| formula | space group | method | result |
|---|---|---|---|
| FrK2AgAu2Sb2 | C2/m | PET-MAD-S 1.6+D3(BJ) (machine-learned potential) | formation enthalpy -0.49 eV atom⁻¹ |
| tetragonal Au$_2$S$_4$SiZn | I$\bar{4}$ | PBEsol | volume 19.9 Å^3/atom |